Compound & Space group & System & Functional & Remark & Result \\
\hline
a free-standing (112) film of 8 cation layers cut from tetragonal (P42/nmc) Hf0.5Zr0.5O2 & - & indexed on a 3.6 × 3.6 × 5.2 Å cell, Hf and Zr in alternate planes, with 1 HF taken up on each face per 37 Å² cell & r2SCAN+rVV10 & not checked against measurements; it may have no barrier to the lower form; sensitive to the arrangement of H; only metastable & vacuum-level difference ΔE$_{vac}$ between the two sides (absolute value) 0.10 eV \\
fluorinated wurtzite ZnO(10$\bar{1}$0) with 11.9 F/nm² & - & ligand transfer F* + Al(CH3)3 → CH3* + AlF(CH3)2, which hands CH3 to a top Zn atom (originally bonded to 4 F and 1 O), periodic surface cell, 1.34 nm² in area & transition-state theory on r2SCAN+rVV10 & this method missed its lab check on barriers; a higher saddle may lie on the way; a lower path may exist; the products lie above the transition state; the saddle may be that of another motion; the surface is metastable, as it has a lower form & log10(k/s⁻¹) from the adsorbed state at 150 °C 12.0 \\
hydroxylated monoclinic HfO2(-111), with 2.3 terminal OH and 2.3 bridging OH per nm² & - & F atom (in F5Mo; bonded to Mo; one of 2 alike) of the adsorbed product of the step O-H* + MoF6 → O-MoF5* + HF, coverage 0.76 per nm² & r2SCAN ΔSCF on r2SCAN+rVV10 geometries & not checked against measurements; the product may have lower forms & F 1s binding energy shift relative to F bonded to Mo in gas-phase MoF$_6$ -3.37 eV; initial-state part of BE(F 1s) − BE(1s of Mo-bonded F in MoF$_6$ gas) -2.09 eV; core-hole screening part of the F 1s CLS relative to F bonded to Mo in an isolated MoF$_6$ molecule -1.28 eV \\
YCoAl$_2$ & Cmcm & geometry optimized at the r²SCAN level, axis convention a < c < b & LAK + Boltzmann transport with a constant mean free path & the same calculation in r2SCAN missed its lab check & apparent charge-carrier density from the modulus of the mean Hall constant at 295 K 6.15 ×10²² cm⁻³; Hall mobility per nm of mean free path at 295 K 0.747 cm2/V·s \\
Al$_2$O$_3$ (aluminum oxide) & - & O PKA, corundum-type, single 22.6 eV recoil event in a cell of 190 atoms at 0 K, primary knock-on atom bonded to 4 Al, launched ~3° off [$\bar{1}$010] and 48° off the vector to a bonded neighbour, aimed to miss the O atom 2.5 Å ahead by 0.1 Å & r2SCAN meta-GGA & not checked against measurements & excess potential energy ΔE$_{pot}$ over the pristine lattice at the trajectory's highest-energy snapshot 17.62 eV \\
the aqueous equilibrium [Sn(OH)4(H2O)2] + C2H5NO2 ⇌ [Sn(C2H4NO2)(OH)3(H2O)] + 2 H2O & - & ligand, in any protonation state: glycinate & DLPNO-CCSD(T)/CBS//B3LYP-D4 plus ωB97M-V/SMD solvation with no outer waters & not checked against measurements, and ωB97M-V/SMD's mean absolute error on binding constants is 8.1 log units & log10 equilibrium constant (25 °C) 9.3 \\
individual copper atom adsorbed on Mo(110) bearing a (2×1) adlayer of oxygen in threefold-coordinated hollows at half-monolayer coverage & - & - & RPBE & the same calculation in r2SCAN+rVV10 missed its lab check on barriers & minimum activation energy for surface diffusion by hopping 0.262 eV; activation energy for surface diffusion by hopping, second-lowest-barrier direction 1.286 eV \\
SOCl$_2$ on OH/H-terminated Si(100)-(2×1), one of each per dimer, with the OH groups all on one side of the dimer row & - & molecular adsorbate, areal density 0.85 nm⁻² & rev-vdW-DF2//r2SCAN+rVV10 & not checked against measurements; at best metastable, as a reacted form is lower in r2SCAN+rVV10 & ΔE$_{ads}$ (negative means binding) -0.49 eV \\
gaseous CoCl2(NMe3) & - & name: dichloro(trimethylamine)cobalt & binary-encounter-Bethe (BEB) theory on Hartree-Fock orbitals with an ωB97M-V threshold & not checked against measurements; Hartree-Fock's electronic state may differ from DFT's & total electron ionization cross section at 10 eV 0.0870 Å²; total electron ionization cross section at 12 eV 0.530 Å²; total electron ionization cross section at 15 eV 2.41 Å²; total electron ionization cross section at 20 eV 6.28 Å²; total electron ionization cross section at 30 eV 12.1 Å²; total electron ionization cross section at 50 eV 17.3 Å² \\
gas-phase dissociative electron attachment e⁻ + Hdmamp → (CH3)2NCH2C(CH3)2 + OH⁻ & - & parent molecule: 1-dimethylamino-2-methyl-2-propanol & B2GP-PLYP-D3(BJ)//ωB97X-D3(BJ) & not checked against measurements & thermochemical threshold E$_{th}$(0 K) 2.19 eV \\
amorphous InGaZnO4 & - & Ga atom (neighbours O at 1.85, 1.87, 1.89 and 1.95 Å; nearest metal Zn at 3.12 Å; 3.78 Å from the defect) at an O vacancy (charge +2; the missing O was bonded to 3 In and 1 Ga; nearest metals In at 2.2 Å, Ga at 2.2 Å, In at 2.4 Å, In at 2.9 Å and Zn at 3.5 Å) & HSE06 on r2SCAN geometries & such values missed their lab check; a learned potential made the glass & quadrupole interaction constant C_Q of the ⁷¹Ga nucleus 19.1 MHz; electric-field-gradient (EFG) asymmetry η 0.49 \\
amorphous multicomponent oxide with In, Ga and Zn cations in a mole ratio of 3:1:2 & - & O atom (bonded to 3 In and 1 Zn; 2.57 Å from the defect) at interstitial H (charge +1; as a hydroxyl; nearest metals In at 2.6 Å, In at 2.6 Å, In at 2.7 Å, Ga at 2.8 Å and Ga at 2.9 Å) & r2SCAN meta-GGA & not checked against measurements; a learned potential made the glass; without the cell's charged background, about 0.2 eV higher per unit of positive charge; with the core hole its sign may differ & initial-state O 1s core-level shift (CLS) from the mean O binding energy in the defect-free film 0.38 eV; initial-state O 1s core-level shift (CLS) from the same atom's binding energy in the pristine structure 0.19 eV \\